Computed values

With PBE0-D3(BJ)/SMD//B3LYP-D4, we obtain for Al-N bond breaking by H₃PO₄(aq) in AlN modeled as an Al(OH)₂(H₂O)-NHAl(OH)₂(H₂O) cluster (microsolvated by 3 extra waters, 1 mol/L etchant, metal binds the entering ligand first) (remark: this method missed its lab check; includes the metal's uptake of water; the metal may hold too few waters; forms with a further bridge, which can be much lower, were left out) a Gibbs energy of the first transition state relative to the separated reactants (Al-O forms, 25 °C) of -6.2 kJ/mol.

Calculations on the aqueous cleavage of the Si-N bond of SiF3-N(SiH3)2 (a cluster model of silicon nitride) by F⁻ (2 further explicit waters, etchant at 1 mol/L, associative path) with ωB97M-V/C-PCM//B3LYP-D4 (remark: this method missed its lab check; no saddle was found, so a constrained structure stands in for it) yield a Gibbs energy of the first transition state relative to the separated reactants (Si-F forms, 25 °C) of 36.8 kJ/mol.

With ωB97M-V/C-PCM//B3LYP-D4, we obtain for the aqueous oxidation of the SiH(OH)-Si back bond at an edge site of an H-capped Si10 cluster modelling silicon (100), by H₂O₂ with HCl (stepwise oxidation by 1 molar preassociated etchant with 3 added explicit waters) (remark: this method missed its lab check; in ωB97M-V/SMD it lies below a neighboring minimum, so is no barrier from that side) a Gibbs energy of the first transition state relative to the separated reactants (Si-O forms and H transfer, 25 °C) of 41.8 kJ/mol.

With ωB97M-V/SMD//B3LYP-D4, we obtain for the cleavage of the In–As bond by aqueous OH⁻ in the In(OH)₂(H₂O)-AsH₂ cluster model of InAs (2 extra explicit H2O, [etchant] = 1 M, hydrolysis pathway) (remark: this method missed its lab check; no saddle was found, so a constrained structure stands in for it; includes the metal's uptake of water; the metal may hold too few waters) a Gibbs energy of the first transition state relative to the separated reactants (In-O forms and In-As breaks, 25 °C) of 62.7 kJ/mol.

With LC-ωPBE-D3(BJ)/SMD//B3LYP-D4, we obtain for NH₃-assisted hydrolysis of the Ge–Si bond in the SiGe cluster model GeH(SiH₃)(OH)-SiH₃ in aqueous solution (with 3 extra explicit water molecules and 1 M etchant, via an associative route) (remark: this method missed its lab check; in ωB97M-V/SMD it lies below a neighboring minimum, so is no barrier from that side) a Gibbs energy of the first transition state relative to the separated reactants (Ge-O forms and H transfer, 25 °C) of 41.8 kJ/mol.

With PBE0-D3(BJ)/SMD//B3LYP-D4, we obtain for the aqueous oxidation of the Si-Si bond of Si(OH)3-Si(OH)3 (a cluster model of silicon) by H2O2 (3 further explicit waters, etchant at 1 mol/L, multistep oxidation) (remark: this method missed its lab check; in ωB97M-V/SMD it lies below a neighboring minimum, so is no barrier from that side) a Gibbs energy of the first transition state relative to the separated reactants (Si-O forms and H transfer, 25 °C) of 67.8 kJ/mol.

Calculations on the aqueous cleavage of the Si-O bond of Si(CH2Cl)(CH3)2-OSiH3 (a cluster model of a silylated oxide or low-k film) by HF (3 further explicit waters, etchant at 1 mol/L, associative path) with ωB97M-V/SMD//B3LYP-D4 (remark: this method missed its lab check; in ωB97M-V/SMD it lies below a neighboring minimum, so is no barrier from that side) yield a Gibbs energy of the first transition state relative to the separated reactants (Si-F forms and 2 H transfers, 25 °C) of 98.6 kJ/mol and a Gibbs energy of the second transition state relative to the separated reactants (Si-O breaks and 2 H transfers, 25 °C) of 95.0 kJ/mol.

With ωB97M-V/SMD//B3LYP-D4, we obtain for the aqueous cleavage of the Si-H bond of SiF3-H by F⁻ with NH4⁺ (associative reaction path, 1 M etchant as a preformed complex, 3 added explicit waters) (remark: this method missed its lab check; no saddle was found, so a constrained structure stands in for it; in ωB97M-V/SMD it lies below a neighboring minimum, so is no barrier from that side) a Gibbs energy of the first transition state relative to the separated reactants (Si-F forms, 25 °C) of 27.5 kJ/mol.

With ωB97M-V/SMD//B3LYP-D4, we obtain for Si-O bond breaking by H₂SO₄(aq) in SiO₂ modeled as a SiF₃-OSiH₃ cluster (associative reaction path, 1 M etchant as a preformed complex, 3 added explicit waters) (remark: this method missed its lab check) a Gibbs energy of the first transition state relative to the separated reactants (Si-O forms, 25 °C) of 37.3 kJ/mol and a Gibbs energy of the first intermediate relative to the separated reactants (adduct, 25 °C) of 35.9 kJ/mol.

With ωB97M-V/SMD//B3LYP-D4, we obtain for the aqueous cleavage of the V-O bond of VO(OH)2-OVO(OH)2 (a cluster model of V2O5) by HCl (3 further explicit waters, etchant at 1 mol/L, its parts already together, a path on which the metal first binds the new group) (remark: this method missed its lab check; includes the metal's uptake of water; the metal may hold too few waters; forms with a further bridge, which can be much lower, were left out) a Gibbs energy of the first transition state relative to the separated reactants (V-Cl forms, 25 °C) of 47.7 kJ/mol, a Gibbs energy of the first intermediate relative to the separated reactants (with the bond whole and a new group other than water on the metal, 25 °C) of 6.4 kJ/mol, a Gibbs energy of the second transition state relative to the separated reactants (H transfer, 25 °C) of 32.0 kJ/mol, a Gibbs energy of the second intermediate relative to the separated reactants (with the bond whole and a new group other than water on the metal, 25 °C) of 22.2 kJ/mol and a Gibbs energy of the third transition state relative to the separated reactants (V-O breaks, 25 °C) of 44.3 kJ/mol.

Calculations on the aqueous-phase H₂O₂ oxidation of the SiH(SiH₃)₂-SiH₃ cluster model of Si at its Si-Si bond (with 4 extra water molecules treated explicitly, 1 mol L⁻¹ etchant, oxidation via a multistep mechanism) with LC-ωPBE-D3(BJ)/SMD//B3LYP-D4 (remark: this method missed its lab check; no saddle was found, so a constrained structure stands in for it) yield a Gibbs energy of the first transition state relative to the separated reactants (Si-O forms, 25 °C) of 107.0 kJ/mol.

Calculations on Ge–Ge bond scission in GeH(GeH₃)₂-GeH₃ (Ge cluster model) by aqueous HF₂⁻ in the presence of NH₄⁺ (adduct-free direct pathway, 1 M etchant as a preformed complex, 3 added explicit waters) with ωB97M-V/C-PCM//B3LYP-D4 (remark: this method missed its lab check; no saddle was found, so a constrained structure stands in for it) yield a Gibbs energy of the first transition state relative to the separated reactants (Ge-F forms and Ge-Ge breaks, 25 °C) of 169.3 kJ/mol.

With ωB97M-V/SMD//B3LYP-D4, we obtain for the aqueous cleavage of the Si-C bond of SiF3-C≡CH (a cluster model of a low-k film, as made or after a plasma) by OH⁻ (with 3 extra explicit water molecules and 1 M etchant, via an associative route) (remark: this method missed its lab check; no saddle was found, so a constrained structure stands in for it) a Gibbs energy of the first transition state relative to the separated reactants (Si-O forms and H transfer, 25 °C) of 34.0 kJ/mol.

With ωB97M-V/SMD//B3LYP-D4, we obtain for HF-mediated scission, with H₃O⁺ present, of the Ge-Ge σ bond in GeH(GeH₃)₂-GeH₃ in water (cluster model of germanium) (3 further explicit H2O molecules, [etchant] 1 M, preassociated, dissociative path) (remark: this method missed its lab check) a Gibbs energy of the first transition state relative to the separated reactants (Ge-Ge breaks and 2 H transfers, 25 °C) of 173.4 kJ/mol, a Gibbs energy of the intermediate relative to the separated reactants (with the bond broken and nothing in its place, 25 °C) of 120.7 kJ/mol and a Gibbs energy of the product complex relative to the separated reactants (25 °C) of 29.6 kJ/mol.

Calculations on the aqueous cleavage of the Si-As bond of SiF3-AsH2 (a cluster model of arsenic-doped silicon) by F⁻ (with 3 extra explicit water molecules and 1 M etchant, via an associative route) with ωB97M-V/SMD//B3LYP-D4 (remark: this method missed its lab check; no saddle was found, so a constrained structure stands in for it) yield a Gibbs energy of the first transition state relative to the separated reactants (Si-F forms, 25 °C) of 31.7 kJ/mol.

With r2SCAN-D4/SMD//B3LYP-D4, we obtain for the aqueous cleavage of the Sn-O bond of Sn(CH3)(OH)2-OSn(OH)2CH3 (a cluster model of a tin-oxo resist) by two HF (3 extra explicit H2O, [preassociated etchant] = 1 M, via initial coordination of the entering group to the metal) (remark: this method missed its lab check; includes the metal's uptake of water; the metal may hold too few waters; forms with a further bridge, which can be much lower, were left out) a Gibbs energy of the first transition state relative to the separated reactants (Sn-F forms and H transfer, 25 °C) of -24.5 kJ/mol, a Gibbs energy of the first intermediate relative to the separated reactants (with the bond whole and a new group other than water on the metal, 25 °C) of -74.7 kJ/mol, a Gibbs energy of the second transition state relative to the separated reactants (Sn-F forms and H transfer, 25 °C) of -57.5 kJ/mol, a Gibbs energy of the second intermediate relative to the separated reactants (with the bond whole and a new group other than water on the metal, 25 °C) of -96.7 kJ/mol and a Gibbs energy of the third transition state relative to the separated reactants (Sn-O breaks, 25 °C) of -59.7 kJ/mol.